formula	space group	system	functional	mean surface energy [J/m²]	mean tensile surface stress averaged over directions [N/m]
tetragonal AuPt3Mg4	No. 123	(100) face, outermost layer Pt (out of Pt3Au), subsurface 4 Mg and, on the other side, outermost layer Pt2Au (out of Pt3Au), subsurface 4 Mg	r2SCAN meta-GGA	1.63	1.2